Simulation summary

Q: What does PBEsol give for cubic LiRhAl2 (space group Fm-3m) (+2% biaxial strain in the (001) plane)?
A: The near-Fermi-level density of states (DOS, window half-width ≈ 0.2 eV) is 0.371 states/eV per atom, the average Fermi velocity is 8.051 10⁵ m/s, the E_strain is 4.175 meV/atom and the avg. in-plane stress (+ = tension) is 2.711 GPa.

Task: estimate the AM05 result for monoclinic CrTaN2 (space group Cm) (remark: not the ground state).
Answer: near-Fermi-level density of states (DOS, window half-width ≈ 0.2 eV) 0.650 states/eV per atom, average Fermi velocity 3.120 10⁵ m/s, spin polarisation in the vicinity of the Fermi level 39.03 % and largest local magnetic moment (spin contribution) 1.788 μ_B

Task: estimate the r2SCAN+rVV10 result for orthorhombic Ti2V2Si3Hf (space group Pmmm).
Answer: near-Fermi-level density of states (DOS, window half-width ≈ 0.2 eV) 0.690 states/eV per atom

Task: estimate the PBE result for L21 MnNi2Ge.
Answer: near-Fermi-level density of states (DOS, window half-width ≈ 0.2 eV) 0.668 states/eV per atom, average Fermi velocity 4.065 10⁵ m/s, spin polarisation in the vicinity of the Fermi level -23.78 % and largest local magnetic moment (spin contribution) 3.440 μ_B

Task: estimate the LAK result for trigonal Ta2Si3C5 (space group P3m1).
Answer: near-Fermi-level density of states (DOS, window half-width ≈ 0.2 eV) 0.167 states/eV per atom

Q: What does PBE give for trigonal RuIr2Ni (space group P3m1)?
A: The near-Fermi-level density of states (DOS, window half-width ≈ 0.2 eV) is 1.194 states/eV per atom and the average Fermi velocity is 3.596 10⁵ m/s.

Task: estimate the vdW-DF2 result for orthorhombic NbSnO4 (space group Cmmm) (at 9 GPa).
Answer: near-Fermi-level density of states (DOS, window half-width ≈ 0.2 eV) 0.277 states/eV per atom

Q: What does PBEsol give for orthorhombic YRe2SiC (space group Cmcm) (+1.5% uniaxial strain along [100])?
A: The near-Fermi-level density of states (DOS, window half-width ≈ 0.2 eV) is 0.431 states/eV per atom, the E_strain is 1.695 meV/atom and the tension-positive uniaxial stress is 2.813 GPa.

Task: estimate the PBEsol result for tetragonal MoCo (space group P4/mmm) (remark: doubtful).
Answer: near-Fermi-level density of states (DOS, window half-width ≈ 0.2 eV) 0.621 states/eV per atom

Q: What does LDA give for trigonal TiMoS2Se2 (space group P3m1) (remark: doubtful)?
A: The near-Fermi-level density of states (DOS, window half-width ≈ 0.2 eV) is 0.226 states/eV per atom.

Q: What does LDA give for Fe2P-type Pt2Ge?
A: The near-Fermi-level density of states (DOS, window half-width ≈ 0.2 eV) is 0.230 states/eV per atom.

Q: What does LDA give for CoCuAl5 (space group Cm)?
A: The near-Fermi-level density of states (DOS, window half-width ≈ 0.2 eV) is 0.348 states/eV per atom.

Q: What does PBEsol give for hexagonal Mg2MoN2Br (space group P-6m2) (remark: doubtful)?
A: The near-Fermi-level density of states (DOS, window half-width ≈ 0.2 eV) is 0.370 states/eV per atom.

Q: What does PW91 give for rhombohedral AgNiAsBr (space group R3m) (at 4.5 GPa)?
A: The near-Fermi-level density of states (DOS, window half-width ≈ 0.2 eV) is 0.623 states/eV per atom and the average Fermi velocity is 3.405 10⁵ m/s.

Task: estimate the LDA result for Sn4C3Ge (space group P3m1) (+1.5% uniaxial strain along [0001], other dimensions held).
Answer: near-Fermi-level density of states (DOS, window half-width ≈ 0.2 eV) 0.258 states/eV per atom

Task: estimate the LDA (VWN) result for cubic Fe4N (space group Pm-3m) (-0.5% uniaxial strain along [001]).
Answer: near-Fermi-level density of states (DOS, window half-width ≈ 0.2 eV) 1.102 states/eV per atom, spin polarisation in the vicinity of the Fermi level -18.86 % and largest local magnetic moment (spin contribution) 2.817 μ_B
In experiments on unstrained Fe4N (Pm-3m), the ordered moment is 2 μB (for Fe, face-centre site).

Q: What does PBE+D3(BJ) give for hexagonal ReSSe (space group P63mc) (on the lattice of WSSe)?
A: The near-Fermi-level density of states (DOS, window half-width ≈ 0.2 eV) is 0.897 states/eV per atom.

Q: What does PBEsol give for tetragonal ZrSiTe (space group P4/nmm) (remark: doubtful)?
A: The near-Fermi-level density of states (DOS, window half-width ≈ 0.2 eV) is 0.121 states/eV per atom.

Q: What does r2SCAN give for B2 ScCu (space group Pm-3m)?
A: The near-Fermi-level density of states (DOS, window half-width ≈ 0.2 eV) is 0.633 states/eV per atom, the average Fermi velocity is 5.439 10⁵ m/s, the G_VRH is 43.90 GPa, the Young's modulus E in the Hill approximation is 114.3 GPa, the single-crystal elastic constant C11 is 142.7 GPa and the single-crystal elastic constant C12 is 73.09 GPa.

Q: What does PBEsol give for tetragonal Mn2Pt3Ni3 (space group P4mm) (+2% uniaxial strain along [100])?
A: The near-Fermi-level density of states (DOS, window half-width ≈ 0.2 eV) is 1.018 states/eV per atom, the spin polarisation in the vicinity of the Fermi level is 16.28 %, the largest local magnetic moment (spin contribution) is 3.425 μ_B, the E_strain is 2.950 meV/atom and the tension-positive uniaxial stress is 3.650 GPa.

Task: estimate the r2SCAN result for InTe (space group Pm-3m).
Answer: near-Fermi-level density of states (DOS, window half-width ≈ 0.2 eV) 0.583 states/eV per atom and average Fermi velocity 7.347 10⁵ m/s

Q: What does r2SCAN give for bcc Sr (-0.8% biaxial strain in the (001) plane)?
A: The near-Fermi-level density of states (DOS, window half-width ≈ 0.2 eV) is 1.192 states/eV per atom.

Q: What does PBE give for rhombohedral TiHfCN (space group R-3m) (+2% uniaxial strain along [11-20])?
A: The near-Fermi-level density of states (DOS, window half-width ≈ 0.2 eV) is 0.318 states/eV per atom.

Task: estimate the PBE result for TiNbRu2 (space group Fm-3m) (remark: doubtful).
Answer: near-Fermi-level density of states (DOS, window half-width ≈ 0.2 eV) 0.896 states/eV per atom